r2SCAN meta-GGA run on Hf3 Nb1 O8 [Cmmm] finished: ρ_calc = 9.921 g/cm³, average nearest-neighbour interatomic distance = 2.169 Å, unit-cell parameter a = 7.114 Å, b-axis lattice constant = 10.03 Å, unit-cell edge length c = 3.548 Å, ⟨d⟩ from the Nb site to its 8 NNs = 2.166 Å
PBE+U run on Bi1 Fe2 O6 Ti1 [R3] finished: maximum atom-resolved spin moment = 4.043 μB
DFT (PBEsol) run on C1 Ca2 O6 Si1 [R32] finished: calculated direct gap Eg,dir = 3.901 eV
DFT (PBEsol) run on Cd1 Mg2 O6 Zn3 [Cm] (remark: doubtful) finished: static dielectric constant = 8.8